hexagonal Ga4LaSr (P6/mmm, hexagonal)
functional: r2SCAN
formation energy: -0.72 eV per atom